{"compound": "Si/a-Hf0.8Mg0.2O1.8 interface", "method": "r2SCAN", "remark": "a learned potential made the glass; this method failed its lab check", "mass density of the insulator [g/cm^3]": 8.253, "ε_∞ of the gate dielectric": 3.931}
{"compound": "cubic LaPt2(100)/hexagonal Pt2Ge(10-10) interface", "method": "r2SCAN+rVV10", "work of separation (WoS) [J/m²]": 3.36, "minimum atom–atom distance between film and substrate [Å]": 2.36, "work function of LaPt2 minus that of Pt2Ge [eV]": -2.63}
{"compound": "Ir(111) on YF3(111) (β-YF3 structure)", "method": "r2SCAN+rVV10 with HSE06 band edges", "electron barrier height [eV]": 4.79}
{"compound": "ZnO(000-1) covered by SrVO3", "method": "r2SCAN with HSE06 band edges", "remark": "this method failed its lab check", "electron barrier height [eV]": 1.77, "hole barrier height [eV]": 0.73}
{"compound": "NiSi(001)/Si(001) interface with Pd substituted for Ni", "system": "1.12 × 10¹⁴ atoms per square centimeter", "method": "HSE06", "remark": "the contact is strongly strained; an idealized interface; the same calculation in r2SCAN failed its lab check", "energy of segregation to the interface from within NiSi [eV]": -0.37}
{"compound": "hexagonal Nb3Se4(10-10)/A15 Nb3Au(100) interface", "method": "r2SCAN+rVV10", "work of separation (WoS) [J/m²]": 2.16, "minimum atom–atom distance between film and substrate [Å]": 2.47, "work function of Nb3Se4 minus that of Nb3Au [eV]": -0.22}
{"compound": "Pnma CoB(110) on P61 In2Se3(10-10)", "method": "r2SCAN+rVV10 with HSE06 band edges", "remark": "this method failed a lab check: a barrier's change between two metals on one substrate", "electron barrier height [eV]": 0.45, "hole barrier height [eV]": 1.41}
{"compound": "orthorhombic NiSi(011)/tetragonal Ta3B2(100) interface", "method": "r2SCAN+rVV10", "work of separation (WoS) [J/m²]": 5.28, "minimum atom–atom distance between film and substrate [Å]": 2.07, "work function of NiSi minus that of Ta3B2 [eV]": 1.34}
{"compound": "a-ZrO2 with a crystalline Hf3MoC4 overlayer, interfacial oxygen 2 nm⁻²", "method": "r2SCAN with HSE06 band edges", "remark": "a learned potential made the glass; doubtful", "hole barrier height [eV]": 3.025}
{"compound": "interface of Hg0.1875Zn0.8125S0.8125Te0.1875 with CdMgS (Cd fraction 0.25) grown on MgS(001)", "method": "HSE06 + SOC", "conduction band offset of Cd0.25Mg0.75S with respect to Hg0.1875Zn0.8125S0.8125Te0.1875 [eV]": 0.550, "valence band offset of Hg0.1875Zn0.8125S0.8125Te0.1875 with respect to Cd0.25Mg0.75S [eV]": 1.240, "computed bandgap of Hg0.1875Zn0.8125S0.8125Te0.1875 [eV]": 1.914, "computed bandgap of Cd0.25Mg0.75S [eV]": 3.704}
{"compound": "Zn(0001) on HfO2(210) (polar orthorhombic hafnia structure)", "method": "r2SCAN+rVV10", "vertical distance across the interface [Å]": 2.16}
{"compound": "Rh(111)/YAlO3(001) (orthorhombic perovskite structure)", "method": "r2SCAN+rVV10", "remark": "this method failed a lab check: a work of adhesion's change between two substrates", "interfacial cleavage energy [J/m²]": 1.71, "effective work of adhesion min(W_sep, 2γ_metal) [J/m²]": 1.71, "Young contact angle θ_Y [deg]": 111}
{"compound": "cubic ZrO2(111)/monolayer SnS2 interface", "method": "r2SCAN+rVV10", "remark": "this method missed its lab check", "film-normal component of the film material's bulk static dielectric tensor": 37.8, "ion-clamped dielectric constant of the film's bulk crystal perpendicular to the film plane": 5.33}
{"compound": "Cmcm ZrSi2(010) on Fm-3m BaF2(111)", "method": "r2SCAN+rVV10", "remark": "this method failed a lab check: work of separation", "work of separation (WoS) [J/m²]": 0.97}
{"compound": "3C-SiC/a-AlO0.33N0.78 interface", "method": "dielectric-dependent PBE0", "remark": "a learned potential made the glass; this method failed its lab check", "computed insulator band gap [eV]": 4.363}
{"compound": "monolayer WS2/Ru(11-20) interface", "method": "r2SCAN+rVV10 with HSE06 band edges", "remark": "this method failed a lab check: a barrier's change between two contacts, against spectra", "electron barrier height [eV]": 0.895, "hole barrier height [eV]": 1.172}
{"compound": "GaN/a-Ti0.8Nd0.2O1.9 interface", "method": "r2SCAN with hybrid band edges", "remark": "a learned potential made the glass; 4f levels left out", "valence band offset of GaN with respect to Ti0.8Nd0.2O1.9 [eV]": 0.894}
{"compound": "cubic Ir(111)/monoclinic MoO2(010) interface", "method": "r2SCAN+rVV10", "work of separation (WoS) [J/m²]": 2.46, "minimum atom–atom distance between film and substrate [Å]": 2.00, "work function of Ir minus that of MoO2 [eV]": -0.57}
{"compound": "trigonal Ti3O(0001) contact on trigonal SnSe2(0001)", "method": "r2SCAN+rVV10 with HSE06 band edges", "remark": "this method failed a lab check: a barrier's change between two metals on one substrate", "electron barrier height [eV]": 0.35, "hole barrier height [eV]": 0.92}
{"compound": "amorphous SiO2/largely crystalline HfO2 with a mixed oxide layer of 50% Mo and 50% Pr", "method": "r2SCAN with HSE06's opening", "remark": "a learned potential made the glass; 4f levels left out", "computed slab band gap [eV]": 3.405}
{"compound": "L12 VIr3(100)/tetragonal W2B(001) interface", "method": "r2SCAN+rVV10", "work of separation (WoS) [J/m²]": 6.99, "minimum atom–atom distance between film and substrate [Å]": 2.61, "work function of VIr3 minus that of W2B [eV]": 0.06}
{"compound": "cubic InP(110)/tetragonal AgInSe2(110) interface", "method": "HSE06", "remark": "not checked against measurements", "valence band offset of InP with respect to AgInSe2 [eV]": 0.03, "conduction band offset of InP with respect to AgInSe2 [eV]": 0.53}
{"compound": "cubic ZnGa2O4(100)/hexagonal InN(11-20) interface", "method": "r2SCAN+rVV10 with HSE06 band edges", "valence band offset of ZnGa2O4 with respect to InN [eV]": -2.29, "conduction band offset of ZnGa2O4 with respect to InN [eV]": 1.45}
{"compound": "tetragonal ZnSnP2(110)/tetragonal Ga2AsP(100) [zincblende (110)] interface", "method": "r2SCAN+rVV10 with dielectric-dependent hybrid r2SCAN band edges", "remark": "not checked against measurements", "valence band offset of ZnSnP2 with respect to Ga2AsP [eV]": -0.12, "conduction band offset of ZnSnP2 with respect to Ga2AsP [eV]": -0.18}